Computed values

Calculations on NiRh2V (P4/mmm, tetragonal) with WC yield a calculated band-gap energy of 0.00 eV.